First-principles data

## reaction RuCp2* → Ru(Cp)* + (Cp)* on Al-terminated RuAl(100) precovered with 16.1 H per nm², 1.61 nm² cell
rev-vdW-DF2 results
remark: this method missed its lab check on clean surfaces' barriers; the saddle is mainly another motion than the bond's breaking
energy barrier for the surface reaction from the adsorbed initial state: 1.42 eV

## baddeleyite (zirconium dioxide), magnesium dopant on a zirconium site (Mg_Zr), charge 0, C1 symmetry, local vibrational mode: the only one, mainly a stretch of O-O
HSE06 at r2SCAN's lattice results
remark: its lab check passed, but had no case like this
harmonic wavenumber ν̃: 943 cm^-1

## a single Mn adatom on Au(111) under 1.5% of biaxial tension
PBEsol results
remark: the same calculation in r2SCAN+rVV10 missed its lab check on metal adatoms
ΔE_ads from the free atom (negative = exothermic): -3.133 eV

## amorphous mixed oxide of indium, gallium and zinc in the atomic proportions 2:1:2, O atom (bonded to 3 In and 1 Zn; 3.31 Å from the defect) at interstitial H (charge -1; as H on metal; nearest metals Zn at 1.6 Å, In at 1.9 Å, Ga at 3.4 Å, Zn at 3.5 Å and Zn at 3.5 Å)
r²SCAN results
remark: not checked against measurements; a learned potential made the glass; usually not the lowest form at this charge; without the cell's charged background, about 0.2 eV higher per unit of positive charge; with the core hole its sign may differ
initial-state oxygen 1s core-electron binding energy minus its mean value in the film without defects: 0.26 eV
defect-induced initial-state shift in the O 1s binding energy of the same atom: -0.15 eV

## GaN(10-10), with one NH2 on each top Ga and one H on each top N, after replacing 2.0 NH2 per nm² by F, 0.99 nm² cell
r2SCAN+rVV10 results
number of back bonds broken in the simulation cell: 0

## amorphous In-Ga oxide (In:Ga = 2:1), O atom (bonded to 3 In and 1 Ga at 1.90 to 2.39 Å), defect-free, quenched sample 8
r2SCAN with semicore states results
remark: such values missed their lab check; a learned potential made the glass
NQCC C_Q for ¹⁷O: -3.40 MHz

## (2×1)-reconstructed Si(100) surface with each dimer atom capped by a single F, etch step CF3(g) → CF3 (on the site's neighbour Si), with none of the surface's bonds parted (the first reaction of CF3• near the Si-Si back bond of (*Si)2(*SiF)SiF), 1.18 nm² cell
HSE06-D3(BJ)//r2SCAN+rVV10 results
remark: this method missed its lab check on barriers; another bond may react more easily; semilocal DFT tends to lower or remove radicals' barriers
E(TS) − E(adsorbed reactants): 0.47 eV
ETS (relative to separated reactants): 0.30 eV
ΔE‡_rev: 0.26 eV
overall energy barrier (largest rise from any state to a later one): 0.47 eV

## monoclinic hafnia, complex of a lutetium dopant on a hafnium site and lithium at an interstitial site (Lu_Hf–Li_i), charge +1, spin 1/2, about C1 symmetry, nucleus: Hf with 7 O at 2.04 to 2.22 Å, 2.14 Å from the atom with the most spin
PBEsol on HSE06 geometries results
net unpaired spin inside the atomic Voronoi polyhedron: -0.009 electrons